{"formula": "ZrRuSiN", "sg": "R3m", "xc": "PET-OMat-S (machine-learned potential)", "remark": "doubtful: it relaxed to a cell whose proportions differ from the given one's by over 8%", "bulk modulus B [GPa]": 124}
{"formula": "MgMnCo2Ag2", "sg": "P21/m", "xc": "SevenNet-l3i5 (machine-learned potential)", "bulk modulus B [GPa]": 104}